1. free-standing (001) slab of nonpolar orthorhombic (Pbcn) ZrO2 with 6 cation layers, Miller indices referred to a 5.0 × 5.6 × 5.2 Å cell, clean surface: r2SCAN+rVV10 (remark: not checked against measurements; the Pbcn crystal isn't quite a minimum; the film left that phase as it relaxed, and what it became depends on the search) surface excess stress per side of the slab, parallel to the 5.03 Å cell axis (negative if compressive) -2.52 N/m, excess in-plane normal force per unit width per face perpendicular to the 5.03 Å cell edge (positive in tension) 9.86 N/m, magnitude of the excess shear force per unit length per face along the 5.03 Å cell edge 0.00 N/m